Calculated properties

N diffusing along the (11$\bar{2}$1)[1$\bar{1}$00] STGB of hcp Ru / DFT-PBEsol (remark: the same calculation in r2SCAN missed its lab check) / segregation energy relative to the most stable site in bulk Ru (negative = favourable) -0.53 eV